DFT results

r²SCAN+rVV10 predicts that Ru(EtCp)2 adsorbed on Ir(111), with a quarter layer of O in fcc hollows (2×2) (associative (non-dissociative) adsorption at 0.98 nm⁻²) (remark: partly dissociated, with a bond stretched by over 18%) has a shortest bond from adsorbate C to surface Ir of 2.10 angstrom, a maximum change in C–H bond length upon adsorption of 0.200 angstrom, a largest C-C bond length change, adsorbed minus free molecule of 0.047 angstrom and a maximum change in Ru–C bond length upon adsorption of 0.043 angstrom.